DFT results

formula; system; theory; remark; result
wurtzite-type Al0.67Sc0.33N with zinc substituted on 8.33% and silicon on 8.33% of the cation sites; unstressed single-domain crystal, disorder represented by a single Al24Sc16Si4Zn4N48 quasirandom cell; r2SCAN+rVV10; not checked against measurements; "C11 300 GPa; C12 147 GPa; C13 132 GPa; C33 207 GPa; C44 93 GPa"
polar orthorhombic (Pca21) Hf0.5Zr0.5O2 with S on 6.25% of the anion sites; stress-free, one quasi-random Hf16Zr16O60S4 cell, single domain, axis 1 the long one and 3 along the polarization as counted from fluorite; DFT-PBEsol; not checked against measurements; "C11 371 GPa; C22 345 GPa; C33 305 GPa; C23 123 GPa; C13 114 GPa; C12 157 GPa"
Ga,F-codoped polar orthorhombic Hf0.5Zr0.5O2 (Pca2₁) with Ga on 6.25% of cation sites and F on 3.12% of anion sites; zero stress, single Hf15Zr15Ga2O62F2 SQS, single domain, axis 1 ∥ long axis, axis 3 ∥ P (fluorite reference); DFT-HSE06; not checked against measurements; "C11 303 GPa; C22 391 GPa; C33 399 GPa; C23 129 GPa; C13 86 GPa; C12 111 GPa"
lanthanum- and aluminum-doped Pca2_1 HfO2 with the two dopants on 6.25% and 6.25% of the cation sites respectively and 3.12% of the O sites vacant for charge compensation; zero stress, single Hf28La2Al2O62 SQS, single domain, axis 1 ∥ long axis, axis 3 ∥ P (fluorite reference); r2SCAN+rVV10; "not checked against measurements; the polar phase is strongly distorted"; "C11 307 GPa; C22 363 GPa; C33 373 GPa; C23 128 GPa; C13 99 GPa; C12 122 GPa"
wurtzite GaN with B on 25% of the cation sites; stress-free, one quasi-random Ga36B12N48 cell, single domain; r2SCAN+rVV10; not checked against measurements; "C11 430 GPa; C12 149 GPa; C13 109 GPa; C33 419 GPa; C44 116 GPa"
wurtzite Al0.75Sc0.25N with Zn on 8.33% of the cation sites and Si on 8.33% of the cation sites; stress-free, one quasi-random Al28Sc12Si4Zn4N48 cell, single domain; DFT-HSE06; not checked against measurements; "C11 324 GPa; C12 145 GPa; C13 126 GPa; C33 253 GPa; C44 101 GPa"
polar orthorhombic (Pca21) HfO2; (101) film with εxx = εyy = 0% in the film plane, monodomain, index 1 for the long axis, index 3 for the polarization direction relative to fluorite; DFT-PBEsol; not checked against measurements; "C11 395 GPa; C22 400 GPa; C33 390 GPa; C23 132 GPa; C13 120 GPa; C12 155 GPa"
polar o-Hf0.5Zr0.5O2 with 12.5% of the cations replaced by Tb and 3.12% of the O sites left vacant as compensation; zero stress, single Hf14Zr14Tb4O62 SQS, single domain, axis 1 ∥ long axis, axis 3 ∥ P (fluorite reference); r2SCAN+rVV10; not checked against measurements; "C11 334 GPa; C22 378 GPa; C33 381 GPa; C23 133 GPa; C13 118 GPa; C12 147 GPa"
polar o-ZrO2 with 6.25% of the cations replaced by Tb and 1.56% of the O sites left vacant as compensation; zero stress, single Zr30Tb2O63 SQS, single domain, axis 1 ∥ long axis, axis 3 ∥ P (fluorite reference); DFT-PBEsol; not checked against measurements; "C11 346 GPa; C22 366 GPa; C33 368 GPa; C23 130 GPa; C13 117 GPa; C12 145 GPa"
w-GaN:La with La at 16.7% of cation sites; (0001) film, +3% epitaxial strain, one Ga40La8N48 SQS supercell, single-domain state; DFT-r2SCAN; not checked against measurements; "C11 222 GPa; C12 89 GPa; C13 87 GPa; C33 258 GPa; C44 72 GPa"
wurtzite-type ZnO with lithium substituted on 25% and scandium on 25% of the cation sites; unstressed single-domain crystal, disorder represented by a single Zn24Li12Sc12O48 quasirandom cell; r2SCAN+rVV10; not checked against measurements; "C11 151 GPa; C12 105 GPa; C13 103 GPa; C33 86 GPa; C44 56 GPa"
Ti-substituted Pca2₁ HfO2, 6.25% of cation sites; ε_biax = +1%, (001) film, one Hf30Ti2O64 SQS, monodomain, axes: 1 long, 3 along P (P = 0 in fluorite); DFT-r2SCAN; not checked against measurements; "C11 248 GPa; C22 383 GPa; C33 380 GPa; C23 110 GPa; C13 59 GPa; C12 77 GPa"
wurtzite ZnO with Cd on 25% of the cation sites; stress-free, one quasi-random Zn36Cd12O48 cell, single domain; DFT-HSE06; not checked against measurements; "C11 189 GPa; C12 113 GPa; C13 100 GPa; C33 186 GPa; C44 36 GPa"
polar o-HfO2 with 12.5% of the cations replaced by La and 3.12% of the O sites left vacant as compensation; ε_biax = -2%, (001) film, one Hf28La4O62 SQS, monodomain, axes: 1 long, 3 along P (P = 0 in fluorite); DFT-r2SCAN; "not checked against measurements; the polar phase is strongly distorted"; "C11 355 GPa; C22 380 GPa; C33 403 GPa; C23 149 GPa; C13 136 GPa; C12 161 GPa"
polar o-phase HfO2 (Pca2_1) doped with La on 6.25% of cation sites, with 1.56% of the O sites vacant for charge compensation and a further 3.12% vacant uncompensated; zero stress, single Hf30La2O61 SQS, single domain, axis 1 ∥ long axis, axis 3 ∥ P (fluorite reference); DFT-HSE06; not checked against measurements; "C11 332 GPa; C22 374 GPa; C33 370 GPa; C23 122 GPa; C13 98 GPa; C12 128 GPa"
wurtzite-type AlN with beryllium substituted on 12.5% and germanium on 12.5% of the cation sites; unstressed single-domain crystal, disorder represented by a single Al36Be6Ge6N48 quasirandom cell; DFT-HSE06; not checked against measurements; "C11 399 GPa; C12 133 GPa; C13 104 GPa; C33 375 GPa; C44 119 GPa"